First-principles data

- AgPbI3 (Cmc21), (061) surface: r2SCAN+rVV10 specific surface energy 0.19 J/m^2
- K2S3 (Cmc21), (001) surface: r2SCAN+rVV10 specific surface energy 0.29 J/m^2